formula	system	functional	remark	result
non-crystalline In-Ga oxide of metal composition In:Ga = 1:5	In atom (with a share of the trapped electrons; neighbours O at 2.10, 2.12, 2.15 and 2.24 Å; nearest metal Ga at 2.62 Å; 5.06 Å from the defect) at interstitial H (charge -1; as a hydroxyl; nearest metals In at 2.5 Å, Ga at 2.6 Å, Ga at 2.6 Å, In at 3.0 Å and Ga at 3.2 Å)	r2SCAN	such values missed their lab check, which had only other elements; a learned potential made the glass; metals trap two of the electrons, and in HSE06 such forms are almost never as stable as charge +1	¹¹⁵In quadrupolar coupling constant C_Q -281 MHz; η_Q 0.84
Si at the Σ9 (111)/(-1-15) asymmetric [1-10] tilt boundary of an fcc Cu bicrystal	substitutional at the most compressed Cu site, one solute per 1.00 nm²	r2SCAN	this method missed its lab check	ΔE_seg (bulk Cu substitutional reference, negative = exothermic segregation) -0.22 eV